DFT results

Task: estimate the r²SCAN+rVV10 result for a Nb-for-Si substitution (Nb_Si) in Si2N2O (Cmc2_1) (1 in 16) (remark: doubtful: differences from other cells or methods may come from unequal k-meshes, smearings or other settings).
Answer: largest spin moment on one atom 0.478 μB

Q: What does HISS give for YMg7C8N16 (C2/m) (middle pair)?
A: The calculated gap between filled and empty levels is 2.574 eV.

Q: What does DFT (r2SCAN) give for the (11-20) facet of mercury zinc telluride Hg3Zn2Te5 (R3m) (4.5 Å film)?
A: The ionization energy is 5.39 eV.

Q: What does hybrid DFT (HSE06) give for a Sb-for-Mg substitution (Sb_Mg) in akimotoite (MgSiO3) (R-3) (1 in 14)?
A: The calculated widest gap near the Fermi level is 2.386 eV, the calculated gap between filled and empty levels is 2.180 eV, the net spin moment of the cell is 1 μB and the largest spin moment on one atom is 0.216 μB.
Measurements on undoped MgSiO3 (enstatite, Pbca) find a band gap of 8.8 eV (300 K, normal-incidence specular reflectance).